DFT results

With N12-SX, we obtain for Ca2AuSb (space group I4/mmm) an average volume per atom of 26.1 A^3/atom.
With r²SCAN+SOC, we obtain for BaNiPF (space group #129) (-0.8% biaxial strain in the (001) plane) an average volume per atom of 18.6 A^3/atom.